[PBE] Al2B2P3N (space group P3m1) (remark: doubtful: the cell and its end members may not have kept one structure): E_mix (ref. AlBN2 and AlBP2, both P3m1) = -18.04 meV/atom
[PET-OMat-S (machine-learned potential)] Al2B2PN3 (space group P3m1, #156) (remark: doubtful: the cell and its end members may not have kept one structure): E_mix (ref. AlBN2 and AlBP2, both P3m1) = -8.921 meV/atom